First-principles data

amorphous InGaZnO4 of low density (4.75 g/cm³), O atom (bonded to 1 In and 2 Zn; 2.92 Å from the defect) at interstitial H (charge -1; as H on metal; nearest metals Ga at 1.6 Å, In at 2.2 Å, Zn at 3.5 Å, Zn at 3.8 Å and In at 4.0 Å) by HSE06 on r2SCAN geometries (remark: such values missed their lab check; a learned potential made the glass; usually not the lowest form at this charge) -> quadrupole coupling C_Q of ¹⁷O 3.20 MHz